According to HSE06, a Li_Si center in alpha-trisilicon tetranitride (6c Wyckoff site, 4 N neighbors, mean distance 1.74 Å) (remark: this charge state isn't settled) has a shortest Li–N separation, defect charge +3 of 1.94 Å, a magnitude of the Li displacement from its lattice site for defect charge +3 of 2.14 Å, a shortest Li–N separation, defect charge 0 of 1.87 Å, a magnitude of the Li displacement from its lattice site for defect charge 0 of 1.24 Å, a shortest Li–N separation, defect charge -1 of 1.86 Å and a magnitude of the Li displacement from its lattice site for defect charge -1 of 1.10 Å.